* S2Se5Sn4Te [P3m1, trigonal]: rev-vdW-DF2 atomic volume 26.1 Å³/atom
* CsKN4Nb2 [F-43m, cubic]: HSE06 hybrid DFT (remark: doubtful: two programs disagree under PBEsol) enthalpy of formation -0.86 eV per atom
* La2VWN4 [Pmma], 2 + 2 superlattice: HISS atomic volume 13.7 Å³/atom
* Cu3Ni3Sn2 [P-6m2, hexagonal], 1 + 1 superlattice: SCAN+rVV10 reflectivity R(λ = 589 nm) 52.38 %, n at 589 nm 2.464, optical extinction coefficient at a wavelength of 589 nm 2.949, n at 193 nm 1.579, optical extinction coefficient at a wavelength of 193 nm 2.088
* Cd2FeNiZn4 [P4/mmm, tetragonal]: SOGGA magnetic moment per atom 0.28 μ_B/atom
* BaGaBi [P3m1]: WC (remark: doubtful: it includes the strain energy of another functional's geometry) enthalpy of formation -0.64 eV per atom
* CoGe2NiZr2 [Pmc21, orthorhombic], 1 + 1 superlattice: MS-B86bl D(E) averaged from about 0.4 eV below to about 0.4 eV above EF 0.638 states/eV per atom
* GaMgPt [P63/mmc, hexagonal]: HSE12 D(E) averaged from about 0.4 eV below to about 0.4 eV above EF 0.237 states/eV per atom
* Ba4GeP [P4/mmm, tetragonal]: HSE06 hybrid DFT enthalpy of formation -0.74 eV per atom
* Al2AsP [P-6m2], 1 + 1 superlattice: DFT (PBEsol) D(E) averaged from about 0.4 eV below to about 0.4 eV above EF 0.214 states/eV per atom, ω_max(Γ) of the simulation cell 388.8 cm⁻¹
* IrPtW2 [Pmm2, orthorhombic], 3 + 3 superlattice: r2SCAN meta-GGA atomic volume 15.1 Å³/atom
* Ba2MgCu3Sb2P2 [Pm], 2 + 2 superlattice: DFT-LDA (remark: doubtful: it includes the strain energy of another functional's geometry) enthalpy of formation -0.58 eV per atom
* NbS2 [P63mc]: PBEsol+DMFT calculated band gap Eg 0.00 eV [measured: NbS2 (2H, P63/mmc): band gap = 0 eV (a metal, no gap)]
* Bi2NbO8Ta [P2, monoclinic], 1 + 1 superlattice: DFT (PBEsol) electron effective mass m* 1.32 m0
* Ge4La2NiPt [Amm2, orthorhombic], 1 + 1 superlattice: r2SCAN meta-GGA mean Pt–neighbor distance (5 nearest neighbors) 2.516 Å
* S2Sc3Si [Immm, orthorhombic]: HSE12+SOC D(E) averaged from about 0.4 eV below to about 0.4 eV above EF 0.228 states/eV per atom